First-principles data

compound	system	method	remark	result
GaP	O$_\text{P}$, charge -1, atom: P with 4 Ga at 2.35 to 2.76 Å, 3.3 Å from the defect	PBEsol ΔSCF on r2SCAN geometries	such values missed their lab check, which had only other elements	binding-energy shift of the P 2p photoemission peak from its position in the defect-free material -0.58 eV
dissociation of gaseous Be(OH)$_{2}$ into Be(OH) and OH	-	PBE0-D3(BJ)//ωB97X-D3(BJ)	not checked against measurements	BDE(0 K) 5.67 eV